DFT results

Formula & Space group & Method & Result \\
\hline
HfTi2B4 & Immm & r2SCAN & ρ 7.30 g/cm³; decomposition energy (negative if stable) 4 meV atom⁻¹; E_coh per atom 6.75 eV/atom; density of states at the Fermi energy 0.28 per eV per atom \\
tetragonal LiLuO₂ & I4₁/amd & r2SCAN & electronic contribution to the dielectric constant 3.65; lowest zone-center optical phonon frequency 121 cm⁻¹; max. Gamma-point phonon frequency (incl. LO/TO splitting) 690 cm⁻¹ \\